Computed values

## TiNbMo2Al12 in I4/mmm, neutral Nb-on-Al antisite (next to 8 Al and 4 Mo), 32-atom cell
r2SCAN meta-GGA results
mean outward shift of the defect site's first shell of neighbours: 0.032 Å
largest shift of a host atom: 0.088 Å

## In2SnGeTe4 in P2/m, neutral tin on the germanium site, simulation box of 32 atoms
r2SCAN meta-GGA results
mean outward shift of the defect site's first shell of neighbours: 0.086 Å
largest shift of a host atom: 0.087 Å

## Sn5C3Ge2 in P3m1, neutral germanium vacancy (site 1 of 2), simulation box of 30 atoms
r2SCAN meta-GGA results
mean outward shift of the defect site's first shell of neighbours: -0.364 Å
largest shift of a host atom: 0.399 Å

## Zr2Pd3NiAl2 in P3m1, neutral Ni vacancy, 32-atom cell
r2SCAN meta-GGA results
mean outward shift of the defect site's first shell of neighbours: 0.012 Å
largest shift of a host atom: 0.058 Å

## Ti2Pd2GaBi in I-42d, neutral titanium on the bismuth site, simulation box of 24 atoms
r2SCAN meta-GGA results
mean outward shift of the defect site's first shell of neighbours: -0.199 Å
largest shift of a host atom: 0.204 Å

## Mg2GeSi2O8 in C2/m, neutral germanium on the magnesium site, simulation box of 26 atoms
HSE06 hybrid DFT results
mean outward shift of the defect site's first shell of neighbours: 0.141 Å
largest shift of a host atom: 0.263 Å

## YRhZn in P31m, neutral yttrium on the zinc site, simulation box of 27 atoms
r2SCAN meta-GGA results
mean outward shift of the defect site's first shell of neighbours: 0.089 Å
largest shift of a host atom: 0.171 Å

## PbCd5S3Te3 in Cm, neutral Pb-on-Cd antisite (site 4 of 5), 36-atom cell
r2SCAN meta-GGA results
mean outward shift of the defect site's first shell of neighbours: 0.185 Å
largest shift of a host atom: 0.434 Å

## WV3SeTe7 in Cm, neutral tellurium vacancy (site 5 of 7), simulation box of 36 atoms
r2SCAN+rVV10 results
mean outward shift of the defect site's first shell of neighbours: 0.317 Å
largest shift of a host atom: 1.299 Å

## Hf2InN in P6_3/mmc, neutral hafnium on the indium site, simulation box of 32 atoms
r2SCAN meta-GGA results
mean outward shift of the defect site's first shell of neighbours: 0.011 Å
largest shift of a host atom: 0.054 Å

## AgAuS in P21/m, neutral S vacancy, 36-atom cell
rVV10 results
mean outward shift of the defect site's first shell of neighbours: -0.232 Å
largest shift of a host atom: 0.281 Å

## Mo4SSe3Te4 in P1, neutral tellurium vacancy (site 4 of 4), simulation box of 24 atoms
r2SCAN+rVV10 results
mean outward shift of the defect site's first shell of neighbours: -0.085 Å
largest shift of a host atom: 0.168 Å

## Cu2HgSnS2Se2 in C2, neutral tin on the mercury site, simulation box of 32 atoms
r2SCAN meta-GGA results
mean outward shift of the defect site's first shell of neighbours: 0.120 Å
largest shift of a host atom: 0.440 Å

## TaRu6Al5 in Cmmm, neutral Ru vacancy (next to 7 Al, 6 Ru and 1 Ta), 36-atom cell
r2SCAN meta-GGA results
mean outward shift of the defect site's first shell of neighbours: -0.006 Å
largest shift of a host atom: 0.036 Å

## Cd3Hg3S5Te in P3m1, neutral cadmium on the mercury site (site 1 of 3), simulation box of 36 atoms
r2SCAN meta-GGA results
mean outward shift of the defect site's first shell of neighbours: -0.020 Å
largest shift of a host atom: 0.029 Å

## K2InBiCl6 in R3, neutral indium on the potassium site (site 1 of 2), simulation box of 30 atoms
r2SCAN meta-GGA results
mean outward shift of the defect site's first shell of neighbours: 0.056 Å
largest shift of a host atom: 0.320 Å

## Ti3SnH in Pm-3m, neutral hydrogen vacancy, simulation box of 35 atoms
r2SCAN meta-GGA results
mean outward shift of the defect site's first shell of neighbours: -0.005 Å
largest shift of a host atom: 0.009 Å

## WSi5C6 in Pmm2, neutral tungsten vacancy, simulation box of 48 atoms
r2SCAN meta-GGA results
mean outward shift of the defect site's first shell of neighbours: 0.095 Å
largest shift of a host atom: 0.235 Å

## CuO in P4_2/mmc, neutral copper vacancy, (001)-oriented, in-plane biaxial strain of +1.5%, supercell size 32 atoms
DFT (PBEsol) results
mean outward shift of the defect site's first shell of neighbours: 0.215 Å
largest shift of a host atom: 0.224 Å

## Ru2Cl5I in Amm2, neutral chlorine vacancy (site 2 of 3), simulation box of 32 atoms
r2SCAN+D3(BJ) results
mean outward shift of the defect site's first shell of neighbours: 0.080 Å
largest shift of a host atom: 0.135 Å

## TiNb4WC4 in P-1, neutral niobium vacancy (site 1 of 2), simulation box of 30 atoms
r2SCAN meta-GGA results
mean outward shift of the defect site's first shell of neighbours: 0.004 Å
largest shift of a host atom: 0.088 Å

## Mg5Sc3 in I4/mmm, neutral magnesium on the scandium site (8-fold site), simulation box of 32 atoms
r2SCAN meta-GGA results
mean outward shift of the defect site's first shell of neighbours: -0.044 Å
largest shift of a host atom: 0.044 Å

## CaCu2Zn3 in P6/mmm, neutral Ca vacancy, 36-atom cell
r2SCAN meta-GGA results
mean outward shift of the defect site's first shell of neighbours: -0.043 Å
largest shift of a host atom: 0.202 Å

## GeSiC in P1, neutral Ge vacancy (site 1 of 4), 48-atom cell
r2SCAN meta-GGA results
mean outward shift of the defect site's first shell of neighbours: -0.258 Å
largest shift of a host atom: 0.477 Å

## Cu2TeBr6 in R-3, neutral Cu vacancy, 36-atom cell
r2SCAN+D3(BJ) results
mean outward shift of the defect site's first shell of neighbours: -0.009 Å
largest shift of a host atom: 0.118 Å

## TaRuGe in P-6m2, neutral ruthenium vacancy, simulation box of 36 atoms
r2SCAN meta-GGA results
mean outward shift of the defect site's first shell of neighbours: -0.185 Å
largest shift of a host atom: 0.185 Å

## Sc4Sb3Te in Cmmm, neutral Sb vacancy (site 1 of 2), 32-atom cell
r2SCAN meta-GGA results
mean outward shift of the defect site's first shell of neighbours: 0.029 Å
largest shift of a host atom: 0.032 Å

## PtNi4CuAl6 in P4mm, neutral nickel vacancy (site 2 of 4), simulation box of 24 atoms
r2SCAN meta-GGA results
mean outward shift of the defect site's first shell of neighbours: -0.042 Å
largest shift of a host atom: 0.047 Å

## TaNb2MoCo12 in I4mm, neutral niobium vacancy (site 2 of 2), simulation box of 32 atoms
r2SCAN meta-GGA results
mean outward shift of the defect site's first shell of neighbours: -0.118 Å
largest shift of a host atom: 0.133 Å

## Ta2WVS8 in P3m1, neutral Ta vacancy (site 2 of 2), 36-atom cell
rVV10 results
mean outward shift of the defect site's first shell of neighbours: -0.022 Å
largest shift of a host atom: 0.049 Å

## CoAuAgSn2 in P3m1, neutral Au vacancy, 30-atom cell
r2SCAN meta-GGA results
remark: doubtful
mean outward shift of the defect site's first shell of neighbours: -0.033 Å
largest shift of a host atom: 0.123 Å

## HfZr3Sb2As2 in P3m1, neutral hafnium on the antimony site (next to 3 Hf and 3 Zr), simulation box of 32 atoms
r2SCAN meta-GGA results
mean outward shift of the defect site's first shell of neighbours: 0.049 Å
largest shift of a host atom: 0.053 Å